Computed values

Crystal	Symmetry	Theory	Remark	Ir4In3Sn3–Ir4Al3Sn3 mixing energy (P2/m endmembers as reference) [meV per atom]
Sn3In2AlIr4	P2/m	OFR2	doubtful: it includes the strain energy of another functional's geometry	-18.56